DFT results

Task: estimate the r2SCAN result for Se substituting for P (SeP) (site 2 of 2) in B5P3As2 (Imm2) (1 in 9).
Answer: ΔE_sub 2.54 eV

Q: What does LDA give for BiSbSeTe2 (C2/m) (remark: doubtful: it includes the strain energy of another functional's geometry)?
A: The ΔE_f is -0.23 eV per atom.

Task: estimate the r2SCAN result for Si substituting for P (SiP) in NaCl-type InP (1 in 16) (remark: doubtful).
Answer: average DOS within approximately ±0.4 eV of the Fermi level 0.439 states/eV per atom

Q: What does PBEsol give for a neutral Si interstitial (Si_i) in SiC (P3m1) (40-atom cell)?
A: The calculated maximum gap around the Fermi energy is 0.239 eV and the calculated energy of the lowest unoccupied state relative to the highest occupied state is 0.000 eV.
Experimentally, undoped SiC (phase not stated) has a band gap of 3.26 eV.